DFT results

Si11Ge in C2 by PET-OMAD-S (machine-learned potential) → volume 17.7 Å³ per atom
Ni7GaP2 (nickel gallium phosphide) in I4/mmm by r²SCAN+rVV10 → density of states within about 0.2 eV of the Fermi level 0.486 states/eV per atom
Au-Cu-Sn compound AuCuSn2 in P3m1 by HISS → density of states within about 0.4 eV of the Fermi level 0.278 states/eV per atom
InSb2Se, neutral vacant In site in a sheet, cell size N_atoms = 36 by BLYP (remark: doubtful) → work function 4.98 eV